First-principles data

With r2SCAN, we obtain for trigonal Ba3 O9 Sc2 Zr1 (space group P-3m1) a lowest optical phonon frequency at Γ (imaginary shown as negative) of 86.54 cm-1.
Calculations on orthorhombic In1 Y2 Zn1 (space group Amm2) with HSE06 yield a lowest optical phonon frequency at Γ (imaginary shown as negative) of 95.00 cm-1.
Calculations on orthorhombic Ga1 Ru1 Zn1 (space group Cmcm) with MACE-MPA-0 (machine-learned potential) yield a lowest optical phonon frequency at Γ (imaginary shown as negative) of 39.64 cm-1.
Calculations on monoclinic ordered BeHg2Te0.5Se2.5 (space group Cm) ((001)-plane biaxial strain: -3%) with r2SCAN yield a lowest optical phonon frequency at Γ (imaginary shown as negative) of 24.14 cm-1.
With HSE06+D3, we obtain for IBr (space group Cmcm) a lowest optical phonon frequency at Γ (imaginary shown as negative) of 23.87 cm-1.
With PBEsol, we obtain for orthorhombic Al3 Ir2 Rh1 (space group Cmmm) ((001)-plane biaxial strain: -2%) a lowest optical phonon frequency at Γ (imaginary shown as negative) of 111.2 cm-1.
With PET-MAD-S 1.6 (machine-learned potential), we obtain for tetragonal Ba2 Sr1 Zn1 (space group P4/mmm) a lowest optical phonon frequency at Γ (imaginary shown as negative) of 47.99 cm-1.
Calculations on At2Cl (space group C2) (on the lattice of At2Br) with r2SCAN+D3(BJ) yield a lowest optical phonon frequency at Γ (imaginary shown as negative) of 16.75 cm-1.